DFT results

Task: estimate the AM05 result for an Ir dopant on a Rh site (Ir_Rh) in CaRhN (P42/mmc) (on 1 of 8 sublattice sites).
Answer: near-Fermi-level density of states (DOS, window half-width ≈ 0.4 eV) 0.410 states/eV per atom